Computed values

At the HSE06+D3(BJ) level, GaIn2AlTe2SeS (space group Cm) shows a me* of 0.32 m_e.